Computed values

At the PBE level, the lanthanum chromium oxide La₂CrO₄ (I4/mmm) shows a ΔEf of -2.79 eV/atom.

At the PBE level, the scandium indium gallium oxide Sc₂InGaO₆ (R32) (R32 configuration, 0% heteroatomic pairs) shows a ΔEf of -2.57 eV/atom.